orthorhombic Ti₈Ir₃B₆ in Cmmm, #65 by r²SCAN -> volume 12 Å3/atom
KAgS in P-6m2, element: K by r2SCAN, harmonic -> lowest Γ-point optical phonon frequency (r2SCAN, negative if imaginary) 104 cm-1, maximum Γ-point phonon frequency ω_max (r²SCAN, no non-analytic term correction) 205 cm-1, lowest phonon frequency at cell-doubling wave vectors from r2SCAN (negative values denote imaginary modes) 45 cm-1, most negative vibrational frequency with the r2SCAN meta-GGA (0 if all frequencies are real) 0 cm-1, maximum phonon frequency (r2SCAN) 291 cm-1, average phonon frequency (r2SCAN) 131 cm-1